Calculated properties

1. dissociative electron capture by BN to give N + B⁻ in the gas phase, parent molecule: boron mononitride: B2GP-PLYP-D3(BJ)//ωB97X-D3(BJ) (remark: not checked against measurements) thermochemical threshold energy at 0 K 4.26 eV
2. gas-phase dissociative ionization e⁻ + Y(vinyl)Cl2 → Y(vinyl)Cl + Cl⁺ + 2 e⁻: PBE0-D3(BJ)//ωB97X-D3(BJ) (remark: not checked against measurements) thermochemical threshold energy at 0 K 18.28 eV
3. the gas-phase dissociative electron attachment e⁻ + InF → In + F⁻: ωB97M-V//ωB97X-D3(BJ) (remark: not checked against measurements) thermochemical threshold energy at 0 K 2.01 eV
4. InCl(NiPr₂)⁻ + Cl dissociation channel of electron attachment to an isolated InCl₂(NiPr₂) molecule: PBE0-D3(BJ)//ωB97X-D3(BJ) (remark: not checked against measurements) thermochemical threshold energy at 0 K 1.30 eV
5. the gas-phase dissociative ionization e⁻ + AsH2Et → AsH2⁺ + C2H5 + 2 e⁻: CCSD(T)//ωB97X-D3(BJ) (remark: not checked against measurements) thermochemical threshold energy at 0 K 11.89 eV
6. electron ionization of gaseous SeH(SiH₃) with neutral loss of SeH to leave SiH₃⁺ and 2 free electrons: CCSD(T)//ωB97X-D3(BJ) (remark: not checked against measurements) thermochemical threshold energy at 0 K 11.28 eV
7. gas-phase dissociative electron attachment e⁻ + Ga(OEt)3 → Ga(OEt)2 + OEt⁻: B2GP-PLYP-D3(BJ)//ωB97X-D3(BJ) (remark: not checked against measurements) thermochemical threshold energy at 0 K 2.22 eV
8. gas-phase dissociative electron attachment e⁻ + Hacnac → CH3NHC(CH2)CHC(O)CH3⁻ + H, parent molecule: 4-methylamino-3-penten-2-one: B2GP-PLYP-D3(BJ)//ωB97X-D3(BJ) (remark: not checked against measurements) thermochemical threshold energy at 0 K 2.01 eV
9. gas-phase ion-pair formation e⁻ + BEtCl → BCl⁻ + C2H5⁺ + e⁻: r²SCAN-D4//ωB97X-D3(BJ) (remark: not checked against measurements) thermochemical threshold energy at 0 K 10.90 eV
10. gas-phase dissociative ionization e⁻ + RhMeF → RhMe⁺ + F + 2 e⁻: CCSD(T)//ωB97X-D3(BJ) (remark: not checked against measurements; spin-contaminated) thermochemical threshold energy at 0 K 11.70 eV
11. the gas-phase ion-pair formation e⁻ + IrMeF3 → IrF3⁻ + CH3⁺ + e⁻: CCSD(T)//ωB97X-D3(BJ) (remark: not checked against measurements; a ground state's spin is unsure) thermochemical threshold energy at 0 K 8.91 eV
12. gas-phase ion-pair formation e⁻ + CuCp(CO) → CuCp⁻ + CO⁺ + e⁻: ωB97M-V//ωB97X-D3(BJ) (remark: not checked against measurements; a structure keeps a stray imaginary mode) thermochemical threshold energy at 0 K 15.26 eV
13. gas-phase dissociative electron attachment e⁻ + MoO(acac) → Mo(acac) + O⁻, acac: acetylacetonato: r²SCAN-D4//ωB97X-D3(BJ) (remark: not checked against measurements; a ground state's spin is unsure) thermochemical threshold energy at 0 K 5.81 eV
14. gas-phase dissociative ionization e⁻ + InHMe → InH + CH3⁺ + 2 e⁻: CCSD(T)//ωB97X-D3(BJ) (remark: not checked against measurements) thermochemical threshold energy at 0 K 10.86 eV
15. gas-phase ion-pair formation e⁻ + Te(NH2)(NEtMe) → Te(NH2)⁻ + NEtMe⁺ (rearranged) + e⁻: r²SCAN-D4//ωB97X-D3(BJ) (remark: not checked against measurements) thermochemical threshold energy at 0 K 5.46 eV
16. the gas-phase dissociative ionization e⁻ + SnMe(OH) → Sn(OH)⁺ + CH3 + 2 e⁻: ωB97M-V//ωB97X-D3(BJ) (remark: not checked against measurements) thermochemical threshold energy at 0 K 9.15 eV
17. gas-phase electron-impact dissociative ionization AlH₂(PH₃) + e⁻ → H⁺ + AlH(PH₃) + 2e⁻: ωB97M-V//ωB97X-D3(BJ) (remark: not checked against measurements) thermochemical threshold energy at 0 K 15.68 eV
18. the gas-phase dissociative electron attachment e⁻ + SnMe3(NHtBu) → SnMe3⁻ + NHtBu: B2GP-PLYP-D3(BJ)//ωB97X-D3(BJ) (remark: not checked against measurements) thermochemical threshold energy at 0 K 1.53 eV
19. the gas-phase dissociative ionization e⁻ + HfCp2Br → HfCp2 + Br⁺ + 2 e⁻: ωB97M-V//ωB97X-D3(BJ) (remark: not checked against measurements; a ground state's spin is unsure) thermochemical threshold energy at 0 K 16.51 eV
20. gas-phase ion-pair formation e⁻ + W(tBu)Cl5 → WCl5⁻ + tBu⁺ + e⁻: ωB97M-V//ωB97X-D3(BJ) (remark: not checked against measurements; far from the other functionals) thermochemical threshold energy at 0 K 3.50 eV
21. gas-phase dissociative electron attachment e⁻ + HfMe → Hf + CH3⁻: PBE0-D3(BJ)//ωB97X-D3(BJ) (remark: not checked against measurements; an atom's spin-orbit lowering may be too small) thermochemical threshold energy at 0 K 3.03 eV
22. the gas-phase ion-pair formation e⁻ + Si(NHSiMe3) → Si⁻ + NHSiMe3⁺ (rearranged) + e⁻: B2GP-PLYP-D3(BJ)//ωB97X-D3(BJ) (remark: not checked against measurements) thermochemical threshold energy at 0 K 8.95 eV
23. SO₂⁻ + H dissociation channel of electron attachment to an isolated HSO₂ molecule: CCSD(T)//ωB97X-D3(BJ) (remark: not checked against measurements) thermochemical threshold energy at 0 K -0.42 eV
24. SiH₂I⁻ + H dissociation channel of electron attachment to an isolated SiH₃I molecule: PBE0-D3(BJ)//ωB97X-D3(BJ) (remark: not checked against measurements) thermochemical threshold energy at 0 K 1.53 eV
25. SbOBr⁻ + O dissociation channel of electron attachment to an isolated SbO₂Br molecule: CCSD(T)//ωB97X-D3(BJ) (remark: not checked against measurements) thermochemical threshold energy at 0 K 0.39 eV
26. gas-phase dissociative electron attachment e⁻ + GaCpCl2 → GaCpCl⁻ (rearranged) + Cl: PBE0-D3(BJ)//ωB97X-D3(BJ) (remark: not checked against measurements) thermochemical threshold energy at 0 K 1.32 eV
27. gas-phase dissociative ionization e⁻ + Co(CO)(NO)(SMe2) → Co(NO)(SMe2) + CO⁺ + 2 e⁻: PBE0-D3(BJ)//ωB97X-D3(BJ) (remark: not checked against measurements) thermochemical threshold energy at 0 K 15.63 eV
28. reaction C₂H₄(g) + e⁻ → CH₂⁺(g) + CH₂(g) + 2e⁻, parent molecule: ethylene: ωB97M-V//ωB97X-D3(BJ) thermochemical threshold energy at 0 K 17.73 eV
29. gas-phase dissociative ionization e⁻ + NsBu2 → CH3CH2CH(CH3)N + CH3CHCH2CH3⁺ + 2 e⁻, parent molecule: di-sec-butylaminyl radical: PBE0-D3(BJ)//ωB97X-D3(BJ) (remark: not checked against measurements) thermochemical threshold energy at 0 K 10.25 eV
30. gas-phase dissociative ionization e⁻ + c-C4F7 → c-C4F6⁺ + F + 2 e⁻, parent molecule: heptafluorocyclobutyl radical: PBE0-D3(BJ)//ωB97X-D3(BJ) (remark: not checked against measurements) thermochemical threshold energy at 0 K 13.20 eV
31. C₂H₃ + H⁻ channel of DEA to gaseous C₂H₄, parent molecule: ethylene: PBE0-D3(BJ)//ωB97X-D3(BJ) (remark: not checked against measurements) thermochemical threshold energy at 0 K 3.97 eV
32. the gas-phase dissociative ionization e⁻ + Si(SiH3)F2 → SiF2⁺ + SiH3 + 2 e⁻: CCSD(T)//ωB97X-D3(BJ) (remark: not checked against measurements) thermochemical threshold energy at 0 K 11.92 eV